Calculated properties

Q: What does HSE06 give for orthorhombic AuZn5 (space group Amm2, no. 38) (remark: doubtful: it includes the strain energy of another functional's geometry)?
A: The E − E(Cmmm) is -22.67 meV atom⁻¹.

Q: What does HSE06 give for hexagonal TiNi5 (space group P63/mmc, no. 194) (remark: doubtful: it includes the strain energy of another functional's geometry)?
A: The E − E(Cmmm) is 162.7 meV atom⁻¹.

Q: What does r2SCAN-L give for orthorhombic Zr5Tl (space group Amm2, no. 38) (remark: doubtful: it includes the strain energy of another functional's geometry)?
A: The E − E(Cmmm) is 51.13 meV atom⁻¹.

Task: estimate the optB88-vdW result for orthorhombic Ti3Mo5 (space group Pbam, no. 55) (remark: doubtful: it includes the strain energy of another functional's geometry).
Answer: E − E(Cmmm) 43.50 meV atom⁻¹

Q: What does MS-B86bl give for hexagonal ZnNi5 (space group P6/mmm, no. 191) (remark: doubtful: it includes the strain energy of another functional's geometry)?
A: The E − E(Cmmm) is 259.7 meV atom⁻¹.

Q: What does HSE12s give for orthorhombic U3O8 (uranous-uranic oxide) (space group Cmmm, no. 65) (initialized in the C222 phase) (remark: doubtful: it includes the strain energy of another functional's geometry)?
A: The E − E(Cmmm) is 0.01 meV atom⁻¹.

Q: What does SevenNet-0 (machine-learned potential) give for tetragonal Hf4CO (space group I41md, no. 109)?
A: The E − E(Cmmm) is 4.31 meV atom⁻¹.

Q: What does MACE-MPA-0 (machine-learned potential) give for NbSi (space group F-43m)?
A: The E − E(Cmmm) is 1114 meV atom⁻¹.

Q: What does MACE-MPA-0 (machine-learned potential) give for hexagonal UGa (space group P-6m2, no. 187)?
A: The E − E(Cmmm) is -142.9 meV atom⁻¹.

Q: What does MEAM (force field) give for Mg5Y (space group P6/mmm)?
A: The E − E(Cmmm) is 134.2 meV atom⁻¹.

Task: estimate the HSE06 result for rhombohedral La4PTe3 (space group R-3m, no. 166) (remark: doubtful: it includes the strain energy of another functional's geometry).
Answer: E − E(Cmmm) 9.02 meV atom⁻¹

Task: estimate the LDA result for hexagonal LaPd4Zn (space group P-6m2, no. 187) (remark: doubtful: it includes the strain energy of another functional's geometry).
Answer: E − E(Cmmm) 68.83 meV atom⁻¹